Compound; Symmetry; System; Theory; Remark; net magnetization [μ_B/atom]
GaCo₃Ti₂; P-3m1; (10-10) surface plane, 7.1 Å thin film; r2SCAN+rVV10; doubtful; 0.4